First-principles data

formula	symmetry	method	energy spacing of the two uppermost valence bands [eV]
brannerite cadmium metavanadate	-	r2SCAN	0.47
Rb2Cd2Te2Se	C2/m, monoclinic	r2SCAN+rVV10	0.08
Sr2Ca2SbAsO	I4mm, tetragonal	r2SCAN+rVV10	0.00
C13H10BrNO	P-1, triclinic	r2SCAN+rVV10	0.01